Simulation summary

| formula | space group | functional | remark | highest optical phonon frequency at Γ [1/cm] |
|---|---|---|---|---|
| Ba$_2$Au$_6$AgZn | C2/m | r²SCAN | without LO-TO splitting | 251 |
| In$_2$SnS | I-42d | PET-OMat-S (machine-learned potential) | without LO-TO splitting | 207 |